TiPd4Au in Cmme by r2SCAN => Fermi-level DOS including spin-orbit effects 0.64 per eV per atom
NaEuTl2 in No. 225 by r2SCAN => Fermi-level DOS including spin-orbit effects 0.66 per eV per atom
CaLa3Sb4 in No. 221 by r²SCAN+rVV10 => Fermi-level DOS including spin-orbit effects 0.49 per eV per atom
Ca2Cu3AgSb4 in No. 115 by r2SCAN => Fermi-level DOS including spin-orbit effects 0.26 per eV per atom